ordered Ta0.5Nb0.5C [P-6], under 5 GPa by RPBE -> volume 12.1 Å³ per atom
TiSnS3Se [P3m1] by PBE+D3(BJ) -> volume 21.1 Å³ per atom